First-principles data

r2SCAN+rVV10 run on Ru(10-10) with 1.1×10¹⁴ Cl/cm² on its terrace, etch step *RuO3 + *Cl → RuO3Cl(g) (the Ru is an adatom, and takes Cl from the terrace), 0.92 nm² cell (remark: r2SCAN+rVV10's magnetism here may be an artefact; the saddle may be that of another motion) finished: Ru-Cl separation at the saddle point (bond formed in the reaction) = 3.37 Å, Ru–Cl distance at the saddle point, shorter of two bonds broken by the reaction = 2.27 Å, Ru-Cl distance at the transition state, a bond that the reaction breaks, longer of two = 3.52 Å, lower bound on the imaginary frequency of the transition state = 70 cm⁻¹